Calculated properties

Formula	Symmetry	System	Method	Remark	Result
zinc(II) oxide (ZnO)	F4̄3m	vacancy on the O sublattice	DD-RSH-CAM	further charges may be stable	transition level (2+/0) above E_v 2.60 eV; transition level (2+/0) below E_c 1.13 eV
Ba₂CaAl₂P₄	C2/m	O-on-P substitution, 4i Wyckoff site with reduced coordinates (0.47, 0, 0.25)	HSE06 hybrid DFT	-	donor level (+/0) above E_v 1.00 eV; donor level (+/0) below E_c 0.02 eV
monoclinic ZrO2	P21/c	interstitial Zr	HSE06 hybrid DFT	further charges may be stable	transition level (4+/3+) above E_v 2.84 eV; transition level (4+/3+) below E_c 2.36 eV; triple donor level (3+/2+) above E_v 3.54 eV; triple donor level (3+/2+) below E_c 1.67 eV; double donor level (2+/+) above E_v 4.01 eV; double donor level (2+/+) below E_c 1.19 eV
wakefieldite (yttrium vanadate)	-	interstitial vanadium	HSE06 hybrid DFT	further charges may be stable	transition level (4+/3+) above E_v 0.81 eV; transition level (4+/3+) below E_c 3.76 eV; triple donor level (3+/2+) above E_v 2.19 eV; triple donor level (3+/2+) below E_c 2.38 eV; double donor level (2+/+) above E_v 2.98 eV; double donor level (2+/+) below E_c 1.59 eV